Computed values

## AlBiFe2O6 (space group R3)
DFT-LDA results
remark: doubtful: the gap is so narrow that the bands may be inverted
CBM effective mass: 1.57 m_e

## hexagonal boron nitride, +0.5% (0001) biaxial strain
non-SCC DFTB+LJ (tight binding) results
CBM effective mass: 0.58 m_e

## CdAlS<sub>2</sub>Cl (space group P2/m, no. 10), lattice fixed to that of CdScS<sub>2</sub>Cl
DFT (PBE) results
CBM effective mass: 0.19 m_e

## SnSi<sub>2</sub>Ge<sub>3</sub> (space group Imm2, no. 44), -1.2% (001) biaxial strain
DFT (PBE) results
remark: doubtful: the gap is so narrow that the bands may be inverted
CBM effective mass: 0.12 m_e

## CdZnW2O8 (space group P2)
DFT (PBE) results
remark: doubtful
CBM effective mass: 1.69 m_e

## WMo<sub>3</sub>Te<sub>8</sub> (space group Imm2, no. 44), ε_[010] = +2.4%, uniaxial
rev-vdW-DF2 results
remark: doubtful
CBM effective mass: 0.49 m_e

## GeBi3SbSe7 (space group P3m1)
rev-vdW-DF2 results
remark: doubtful: the gap is so narrow that the bands may be inverted
CBM effective mass: 0.13 m_e

## ZrO2 (space group Pnma)
GLLB-SC results
CBM effective mass: 0.91 m_e

## Mg<sub>2</sub>CdZnO<sub>4</sub> (space group P4/mmm, no. 123), pressurized to 12 GPa
DFT (PBEsol) results
remark: doubtful: the gap is so narrow that the bands may be inverted
CBM effective mass: 0.23 m_e

## MgZnH<sub>3</sub>F (space group Amm2, no. 38)
DFT (PBE) results
CBM effective mass: 0.41 m_e

## Cu2GaAlO4 (space group P2/m), at 10 GPa
r2SCAN meta-GGA results
CBM effective mass: 0.59 m_e

## GeSiO<sub>4</sub> (space group Cmmm, no. 65)
mBJ results
CBM effective mass: 0.39 m_e

## InB5N6 (space group P-62m), at 6 GPa
GFN1-xTB (tight binding) results
CBM effective mass: 0.32 m_e

## MgCdGa4O8 (space group F-43m), +2% uniaxial strain along [110]
AM05 results
CBM effective mass: 0.24 m_e

## GeBiSbTe4, sheet, +1% biaxial strain in its plane
DFT (PBEsol) results
remark: doubtful: the gap is so narrow that the bands may be inverted
CBM effective mass: 0.09 m_e

## Cs<sub>3</sub>YBr<sub>6</sub> (space group Fm-3m, no. 225), pressurized to 3 GPa
DFT (PBEsol) results
remark: doubtful: the result may have an error that comes from the set-up or the analysis
CBM effective mass: 0.61 m_e

## MoSSe, two-dimensional (2D) nanosheet, uniaxially strained in-plane by -1.5%, normal to a shortest lattice vector
GFN1-xTB (tight binding) results
CBM effective mass: 0.58 m_e

## YGaAl<sub>4</sub>N<sub>6</sub> (space group Cm, no. 8), +1% (001) biaxial strain
DFT (PBE) results
CBM effective mass: 0.28 m_e

## half-Heusler TaFeSb (space group F-43m)
DFT (PBE) results
CBM effective mass: 0.35 m_e

## MgCdZn<sub>2</sub>O<sub>4</sub> (space group Amm2, no. 38)
MS2 results
CBM effective mass: 0.18 m_e

## LiZnP (space group F-43m)
r2SCAN+D3(BJ) results
CBM effective mass: 0.31 m_e

## MgZn<sub>4</sub>S<sub>4</sub>Se (space group R3m, no. 160)
DFT (PBE) results
CBM effective mass: 0.17 m_e

## CdHgBr4 (space group P-4m2)
PBE+D3 results
CBM effective mass: 0.29 m_e

## LiGaO<sub>2</sub> (lithium gallate) (space group P4/mmm, no. 123), ε_[001] = -0.8%, uniaxial
PW91 results
CBM effective mass: 0.21 m_e

## ScAlO<sub>3</sub> (scandium aluminate) (space group C2/m, no. 12), +3% (001) biaxial strain
DFT-LDA results
CBM effective mass: 1.52 m_e

## B<sub>4</sub>P<sub>2</sub>AsSb (space group Pmm2, no. 25)
GFN1-xTB (tight binding) results
CBM effective mass: 0.48 m_e

## MoSeTe (space group R3m, no. 160)
PBE+D3(BJ) results
CBM effective mass: 0.49 m_e

## Rb5CuSe3 (space group P-62m), +3% biaxial strain in the (11-20) plane, other dimensions held
DFT (PBEsol) results
remark: doubtful: the gap is so narrow that the bands may be inverted
CBM effective mass: 0.20 m_e

## HfZr<sub>3</sub>O<sub>8</sub> (space group C222, no. 21)
PBEsol+U results
CBM effective mass: 0.62 m_e

## Al<sub>2</sub>PAs (space group P-4m2, no. 115)
DFT (PBEsol) results
remark: doubtful
CBM effective mass: 0.32 m_e

## BeCd<sub>3</sub>S<sub>2</sub>Se<sub>2</sub> (space group P3m1, no. 156)
revPBE results
CBM effective mass: 0.14 m_e

## InTaCl<sub>8</sub> (space group P2, no. 3)
DFT-LDA results
remark: doubtful: it relaxed to a cell whose proportions differ from the given one's by over 8%
CBM effective mass: 1.51 m_e